## PdFeAs₂Se₂(100) slab (space group P2₁), thickness t = 5.8 Å
GGA-PBEsol results
remark: doubtful
average nearest-neighbour interatomic distance: 2.300 Å
slab thickness between the outermost nuclei: 4.138 Å
minimum atomic pair distance r_min: 2.246 Å

## CoAgCu (space group I4mm), (110) surface, 9.2 Å film
DFT-LDA results
average nearest-neighbour interatomic distance: 2.436 Å
slab thickness between the outermost nuclei: 7.740 Å
minimum atomic pair distance r_min: 2.315 Å

## ordered Hf₀.₅Zr₀.₅C(101̄0) slab (space group R3̄m), thickness t = 3.8 Å
GGA-PBEsol results
average nearest-neighbour interatomic distance: 2.161 Å
slab thickness between the outermost nuclei: 2.325 Å
minimum atomic pair distance r_min: 2.133 Å

## Nb5VN3 (space group Cm), (010) surface, 9.1 Å film
GGA-PBE results
average nearest-neighbour interatomic distance: 2.064 Å
slab thickness between the outermost nuclei: 7.522 Å
minimum atomic pair distance r_min: 1.991 Å